Computed values

Crystal  Space group  Theory  Energy of mixing from Y3AlO6 and In3AlO6 in the R3 structure [meV/atom]
YIn$_2$AlO$_6$  No. 146  PBEsol  13.03